Se substituting for Ta in a-O0.7143Ta0.2857 (mean value for the sites sampled) was studied in r2SCAN meta-GGA (remark: the same calculation in HSE06 failed its lab check; a learned potential made the glass), where its donor level (+1/0) above E_v equals 1.83 eV, its acceptor level (0/−1) above E_v equals 0.70 eV and its transition level (+1/−1) above E_v equals 1.27 eV. Within HSE06 hybrid DFT, P substituting for Hf in a-O0.6667Hf0.3333 (mean value for the sites sampled) (remark: this method failed its lab check; a learned potential made the glass) is found to have a donor level (+1/0) above E_v of 4.62 eV, a donor level (+1/0) below E_c of 1.04 eV, an acceptor level (0/−1) above E_v of 2.60 eV, an acceptor level (0/−1) below E_c of 3.05 eV, a transition level (+1/−1) above E_v of 3.61 eV and a transition level (+1/−1) below E_c of 2.04 eV. Within r2SCAN meta-GGA, a Cu interstitial defect in a-O0.6Sr0.2Ti0.2 (mean value for the sites sampled) (remark: the same calculation in HSE06 failed its lab check; a learned potential made the glass) is found to have a triple donor level (+3/+2) above E_v of 0.23 eV, a double donor level (+2/+1) above E_v of 1.24 eV, a donor level (+1/0) above E_v of 3.32 eV, an acceptor level (0/−1) above E_v of 3.41 eV and a transition level (+1/−1) above E_v of 3.36 eV. F substituting for O in a-O0.6667Ti0.3333 (mean value for the sites sampled) was studied in HSE06 hybrid DFT (remark: this method failed its lab check; a learned potential made the glass; the carrier often lies away from the defect), where its acceptor level (0/−1) above E_v equals 3.59 eV, its acceptor level (0/−1) below E_c equals 0.65 eV, its transition level (+1/−1) above E_v equals 3.59 eV and its transition level (+1/−1) below E_c equals 0.65 eV. Within HSE06 hybrid DFT, a N interstitial defect in a-O0.5714In0.1429Ga0.1429Zn0.1429 (mean value for the sites sampled) (remark: this method failed its lab check; a learned potential made the glass) is found to have a donor level (+1/0) above E_v of 1.95 eV, a donor level (+1/0) below E_c of 0.74 eV, an acceptor level (0/−1) above E_v of 2.41 eV, an acceptor level (0/−1) below E_c of 0.28 eV, a transition level (+1/−1) above E_v of 2.18 eV and a transition level (+1/−1) below E_c of 0.51 eV. A Pt interstitial defect in a-N-Si (42.9 at.% Si, balance N) (mean value for the sites sampled) was studied in HSE06 hybrid DFT (remark: this method failed its lab check in oxides; a learned potential made the glass), where its transition level (+2/0) above E_v equals 0.88 eV and its transition level (+2/0) below E_c equals 3.33 eV. Nb substituting for Sn in a-O0.6667Sn0.3333 (mean value for the sites sampled) was studied in HSE06 hybrid DFT (remark: this method failed its lab check; a learned potential made the glass; only 1 of 6 sites gave a value), where its donor level (+1/0) above E_v equals 2.92 eV, its donor level (+1/0) below E_c equals -0.55 eV, its acceptor level (0/−1) above E_v equals 2.67 eV, its acceptor level (0/−1) below E_c equals -0.30 eV, its transition level (+1/−1) above E_v equals 2.80 eV and its transition level (+1/−1) below E_c equals -0.42 eV. Hf substituting for La in a-O0.6La0.4 (mean value for the sites sampled) was studied in r2SCAN meta-GGA (remark: the same calculation in HSE06 failed its lab check; a learned potential made the glass), where its donor level (+1/0) above E_v equals 3.25 eV, its acceptor level (0/−1) above E_v equals 3.37 eV and its transition level (+1/−1) above E_v equals 3.31 eV. Within r2SCAN meta-GGA, a N interstitial defect in a-O0.6667Zr0.3333 (mean value for the sites sampled) (remark: the same calculation in HSE06 failed its lab check; a learned potential made the glass) is found to have a donor level (+1/0) above E_v of 1.65 eV, an acceptor level (0/−1) above E_v of 1.74 eV, a double acceptor level (−1/−2) above E_v of 2.70 eV, a triple acceptor level (−2/−3) above E_v of 1.77 eV, a transition level (+1/−1) above E_v of 1.70 eV and a transition level (−1/−3) above E_v of 2.24 eV. Within HSE06 hybrid DFT, interstitial O in a-O0.6667Te0.3333 (mean value for the sites sampled) (remark: this method failed its lab check; a learned potential made the glass) is found to have an acceptor level (0/−1) above E_v of 2.16 eV, an acceptor level (0/−1) below E_c of 1.76 eV, a double acceptor level (−1/−2) above E_v of 1.00 eV, a double acceptor level (−1/−2) below E_c of 2.92 eV, a transition level (0/−2) above E_v of 1.58 eV and a transition level (0/−2) below E_c of 2.34 eV.